DFT results

Co₂FeSi(110)/aluminum antimonide (110) interface by r2SCAN+rVV10 (remark: this method failed a lab check: work of separation) → interfacial work of separation 1.73 J m⁻²
gallium nitride (0001) with a VSn₂ overlayer by r2SCAN with HSE06 band edges (remark: this method failed its lab check) → n-type barrier height 0.65 eV, p-type barrier height 2.50 eV
c-BN(110) with a dizirconium silicide overlayer by DFT (r2SCAN) → energy per unit interface area 2.88 J m⁻²
Bi_Si substitutional impurity at the MoSi₂(110)∥Si(001) interface, 1.12×10¹⁴ per cm² by hybrid DFT (HSE06) (remark: a nearly equal site gives another shift; an idealized interface; the same calculation in r2SCAN failed its lab check) → change in n-type Schottky barrier height (doped − undoped) -0.07 eV
ML tin monoxide/indium(101) interface by r2SCAN+rVV10 with HSE06 band edges (remark: this method failed a lab check: a barrier's change between two contacts, against spectra) → n-type barrier height 1.559 eV, p-type barrier height 2.429 eV
4H-SiC/a-Ho₀.₇Hf₀.₃O₁.₆₅ interface by r2SCAN with hybrid band edges (remark: a learned potential made the glass; 4f levels left out) → valence-band offset (4H-SiC minus Ho₀.₇Hf₀.₃O₁.₆₅) 2.445 eV
Fddd TiSi2(010) on R3m InGaZnO4(11-20) by r2SCAN+rVV10 (remark: this method failed a lab check: work of separation) → interfacial work of separation 1.96 J m⁻²
zinc germanium nitride (010)/Si₃Ge(112) [diamond structure (110)] interface by r2SCAN+rVV10 → interfacial work of separation 2.69 J m⁻², shortest nearest-neighbor distance across the interface 1.75 Å, interface dipole potential -0.15 eV
Ga₂AsP(001) with a chromium overlayer by DFT (r2SCAN) → energy per unit interface area 1.45 J m⁻²
hafnium silicate (100)/zinc telluride (110) interface by r2SCAN+rVV10 with HSE06 band edges → valence-band offset (HfSiO₄ minus ZnTe) -3.90 eV, conduction-band offset (HfSiO₄ minus ZnTe) 1.35 eV
calcium molybdate (101)/TiNb₃O₆(112̄0) interface by r2SCAN+rVV10 with HSE06 band edges → valence-band offset (CaMoO₄ minus TiNb₃O₆) -2.20 eV, conduction-band offset (CaMoO₄ minus TiNb₃O₆) 1.27 eV
tungsten sulfoselenide/tungsten disulfide van der Waals heterostructure by r2SCAN+rVV10 with HSE06 band edges (remark: this method failed a lab check: barrier for holes) → valence-band offset (WS₂ minus WSeS) 0.052 eV
TiW(110) [bcc (110)]/NbRh₃(110) interface by r2SCAN+rVV10 → interfacial work of separation 5.12 J m⁻², shortest nearest-neighbor distance across the interface 2.33 Å, work function of TiW minus that of NbRh₃ 0.30 eV
crystalline iridium electrode on a-Al₂O₃, with 2 O/nm² at the interface by DFT (r2SCAN) (remark: a learned potential made the glass) → metal work function after separation from the dielectric 5.951 eV, work of separation with slabs frozen at the interface geometry 1.611 J m⁻²
silicon(110) with a Rh₂Ge overlayer by r2SCAN with HSE06 band edges → n-type barrier height 0.47 eV, p-type barrier height 0.65 eV
zinc-blende boron nitride (100)/hafnium triselenide (001) interface by r2SCAN+rVV10 → interfacial work of separation 0.35 J m⁻², shortest nearest-neighbor distance across the interface 2.04 Å, interface dipole potential -0.05 eV